Calculated properties

ZrTiZn2Cu2In2 (space group P-4m2) by DFT-PBEsol (remark: without LO-TO splitting) → top optical phonon 238 cm-1
Hf4Nb4ZnIn (space group Cmmm, no. 65) by DFT-PBEsol (remark: without LO-TO splitting) → top optical phonon 222 cm-1
Sr2CdO3 (space group I4/mmm) by AM05 (remark: without LO-TO splitting) → top optical phonon 474 cm-1
NaBaZr2O6 (space group P4/mmm, no. 123) by SevenNet-0 (machine-learned potential) (remark: without LO-TO splitting) → top optical phonon 686 cm-1